Computed values

Calculations on the F_O defect in a-In-Ga-Zn-O with a cation ratio of In:Ga:Zn = 1:4:1 (avg. over sites) with DFT-HSE06 (remark: a learned potential made the glass; not checked against measurements; some of the neutral vacancies are shallow in r2SCAN, and may ionise in a larger cell) yield a Fermi level, counted upwards from the conduction band minimum, at which the ion takes two electrons and parts into a neutral O vacancy and a distant ion (charge +1) of 0.30 eV.
With DFT-HSE06, we obtain for the Cl_O defect in a-In-Ga-Zn-O with a cation ratio of In:Ga:Zn = 2:3:1 (O site, originally CN = 3 with r(O–Ga) = 1.85, 2.02 Å and r(O–In) = 2.09 Å) (remark: a learned potential made the glass; not checked against measurements; one site in one model) a Fermi level, counted upwards from the conduction band minimum, at which the ion takes two electrons and parts into a neutral O vacancy and a distant ion (charge +1) of 0.47 eV.
Calculations on the F_O defect in a-In-Ga-Zn-O with a cation ratio of In:Ga:Zn = 1:3:6 (O site, originally CN = 3 with r(O–Ga) = 1.82, 1.83 Å and r(O–Zn) = 1.98 Å) with DFT-r2SCAN (remark: a learned potential made the glass; not checked against measurements; one site in one model) yield a Fermi level, counted upwards from the conduction band minimum, at which the ion takes two electrons and parts into a neutral O vacancy and a distant ion (charge +1) of 0.18 eV.